DFT results

When ZrIr (space group Pm-3m) is calculated with vdW-DF2, the formation energy is -0.9 eV/atom.